First-principles data

We ran r2SCAN on B$_2$Cu$_5$Ge$_{31}$Ni$_{27}$ (space group Pm) and found that its density is 7.98 g/cm³, its energy above competing phases is 67 meV/atom, its cohesive energy is 4.43 eV/atom and its states at Fermi level is 0.36 per eV per atom.

When BeIr$_{16}$O$_{48}$Y$_7$ (space group P31m) is calculated with r2SCAN, the density is 8.35 g/cm³, the energy above competing phases is 97 meV/atom and the cohesive energy is 5.51 eV/atom.